{"formula": "Zr3MoRu2Si3", "sg": "#38", "xc": "DFT (PBEsol)", "remark": "doubtful: the average over energy may be far from the value at the Fermi level itself, and can even change the other way", "density of states within about 0.2 eV of the Fermi energy [states/eV per atom]": 0.351}
{"formula": "In2Al2NAs3", "sg": "#25", "case": "+2% [001] uniaxial strain, lateral dimensions fixed", "xc": "DFT (PBEsol)", "density of states within about 0.2 eV of the Fermi energy [states/eV per atom]": 0.039, "strain energy [meV/atom]": 2.428, "uniaxial stress σ (positive in tension) [GPa]": 1.851}